{"compound": "Ba2Pd6BAs", "space_group": "R-3m", "system": "F incorporated on the B sublattice (F(B)), 1 in 4", "method": "r²SCAN+D3(BJ)-ATM", "remark": "doubtful: it includes the strain energy of another functional's geometry", "substitution energy [eV]": -2.05}
{"compound": "WPd7", "space_group": "I4/mmm", "system": "Au substituting for Pd (next to 8 Pd and 4 W), 1 in 28", "method": "r2SCAN meta-GGA", "substitution energy [eV]": 0.71}
{"compound": "SnGe12Si3", "space_group": "Pm", "system": "P substituting for Ge (site 12 of 12), 1 in 24", "method": "AM05", "remark": "doubtful: it includes the strain energy of another functional's geometry", "substitution energy [eV]": -0.02}
{"compound": "stannite-type Cu2ZnSiTe4", "system": "Ga incorporated on the Cu sublattice (Ga(Cu)), 1 in 8", "method": "GAM", "remark": "doubtful", "substitution energy [eV]": 0.85}
{"compound": "SrTa3O6", "space_group": "R3m", "system": "Ba substituting for Sr, 1 in 5", "method": "HSE06 hybrid DFT", "substitution energy [eV]": -0.03}
{"compound": "BaIn2O4", "space_group": "I41/amd", "system": "P substituting for O, 1 in 16", "method": "WC", "remark": "doubtful: it includes the strain energy of another functional's geometry", "substitution energy [eV]": 4.65}
{"compound": "Pt7Cu5", "space_group": "C2", "system": "Ni substituting for Pt (site 3 of 5), 1 in 21", "method": "MACE-MPA-0 (machine-learned potential)", "substitution energy [eV]": 0.07}
{"compound": "TiSnS4", "space_group": "Pnc2", "system": "Al incorporated on the Sn sublattice (Al(Sn)), 1 in 4", "method": "DFT-LDA", "remark": "doubtful: it includes the strain energy of another functional's geometry", "substitution energy [eV]": -1.70}
{"compound": "ThTa2O7", "space_group": "C2/m", "system": "F incorporated on the O sublattice (F(O)) (site 1 of 7), 1 in 28", "method": "BEEF-vdW", "remark": "doubtful: it includes the strain energy of another functional's geometry", "substitution energy [eV]": 0.73}
{"compound": "delafossite PdCoO2", "space_group": "R-3m", "system": "Hf incorporated on the Co sublattice (Hf(Co)), 1 in 7", "method": "r²SCAN+rVV10", "substitution energy [eV]": -4.72}
{"compound": "Ti5NiSb3", "space_group": "P63/mcm", "system": "Zr incorporated on the Ti sublattice (Zr(Ti)) (8-fold site), 1 in 20", "method": "r²SCAN+SOC", "remark": "doubtful: it includes the strain energy of another functional's geometry", "substitution energy [eV]": 0.00}
{"compound": "V4AlC2", "space_group": "Cmcm", "system": "Se substituting for C, 1 in 12", "method": "r²SCAN+SOC", "remark": "doubtful: it includes the strain energy of another functional's geometry", "substitution energy [eV]": 2.65}
{"compound": "CdGePAs", "space_group": "Cc", "system": "Se incorporated on the P sublattice (Se(P)), 1 in 8", "method": "r2SCAN meta-GGA", "substitution energy [eV]": 0.33}
{"compound": "SrCuTaS4", "space_group": "P21/m", "system": "Pd incorporated on the Cu sublattice (Pd(Cu)), 1 in 4", "method": "HSE06 hybrid DFT", "substitution energy [eV]": 0.53}
{"compound": "RuAl2", "space_group": "I4/mmm", "system": "Cd incorporated on the Al sublattice (Cd(Al)), 1 in 32", "method": "r2SCAN meta-GGA", "substitution energy [eV]": 2.20}
{"compound": "LaAu5Ga2Sn", "space_group": "P4/mmm", "system": "Zn incorporated on the Ga sublattice (Zn(Ga)), 1 in 8", "method": "SCAN+rVV10", "remark": "doubtful: it includes the strain energy of another functional's geometry", "substitution energy [eV]": 0.32}
{"compound": "Pd5AuCu2", "space_group": "I4/mmm", "system": "Ni incorporated on the Cu sublattice (Ni(Cu)), 1 in 8", "method": "r2SCAN meta-GGA", "substitution energy [eV]": 0.40}
{"compound": "PtSi4P4", "space_group": "P1", "system": "Ga incorporated on the Si sublattice (Ga(Si)) (site 4 of 4), 1 in 16", "method": "PET-MAD-S 1.6 (machine-learned potential)", "substitution energy [eV]": -0.60}
{"compound": "LiMnPO5", "space_group": "P-1", "system": "Si incorporated on the P sublattice (Si(P)), 1 in 4", "method": "HSE06 hybrid DFT", "substitution energy [eV]": 0.79}
{"compound": "PtCoO2", "space_group": "R-3m", "system": "Cu substituting for Pt, 1 in 7", "method": "r2SCAN meta-GGA", "substitution energy [eV]": 0.11}
{"compound": "Cu2HgSiS4", "space_group": "Pmn21", "system": "Be incorporated on the Si sublattice (Be(Si)), 1 in 4", "method": "HSE06 hybrid DFT", "remark": "doubtful: it includes the strain energy of another functional's geometry", "substitution energy [eV]": 1.74}
{"compound": "Ba2Ti13O22", "space_group": "Cmce", "system": "F incorporated on the O sublattice (F(O)) (site 5 of 7), 1 in 44", "method": "DFT (PBEsol)", "substitution energy [eV]": 0.74}
{"compound": "Zr6RuBi2", "space_group": "P31m", "system": "Na incorporated on the Zr sublattice (Na(Zr)) (14-fold site), 1 in 18", "method": "r2SCAN meta-GGA", "substitution energy [eV]": 1.65}
{"compound": "Mg2Al2Se5", "space_group": "P-3m1", "system": "Sn incorporated on the Al sublattice (Sn(Al)), 1 in 8", "method": "HSE06+D3(BJ)", "remark": "doubtful: it includes the strain energy of another functional's geometry", "substitution energy [eV]": 2.43}
{"compound": "NbSn4S8Se2", "space_group": "P-3m1", "system": "Cl incorporated on the Se sublattice (Cl(Se)), 1 in 6", "method": "vdW-DF2", "remark": "doubtful: it includes the strain energy of another functional's geometry", "substitution energy [eV]": -1.26}
{"compound": "Sr3Ta2O7", "space_group": "I4/mmm", "system": "vanadium incorporated on the Ta sublattice, 1 in 4", "method": "DFT (PBEsol)", "substitution energy [eV]": -0.56}
{"compound": "BaInP", "space_group": "Pnma", "system": "Se incorporated on the P sublattice (Se(P)), 1 in 8", "method": "GAM", "remark": "doubtful: it includes the strain energy of another functional's geometry", "substitution energy [eV]": -0.80}
{"compound": "Ca2LaIn9", "space_group": "P4/mmm", "system": "Cd incorporated on the In sublattice (Cd(In)) (site 4 of 4), 1 in 18", "method": "BEEF-vdW", "remark": "doubtful: it includes the strain energy of another functional's geometry", "substitution energy [eV]": 0.10}
{"compound": "A15 Mo3Sn", "space_group": "Pm-3n", "system": "Sc substituting for Mo, 1 in 24", "method": "HSE06 hybrid DFT", "substitution energy [eV]": -0.77}
{"compound": "Cd6S5Se", "space_group": "P2/m", "system": "P incorporated on the S sublattice (P(S)) (site 3 of 3), 1 in 10", "method": "vdW-DF2", "remark": "doubtful: it includes the strain energy of another functional's geometry", "substitution energy [eV]": 2.29}
{"compound": "NbNi2Si2", "space_group": "I4/mmm", "system": "Al incorporated on the Ni sublattice (Al(Ni)), 1 in 10", "method": "TM", "remark": "doubtful: it includes the strain energy of another functional's geometry", "substitution energy [eV]": 1.00}
{"compound": "NbIr", "space_group": "P4/mmm", "system": "Gd substituting for Nb, 1 in 16", "method": "r2SCAN meta-GGA", "substitution energy [eV]": 1.06}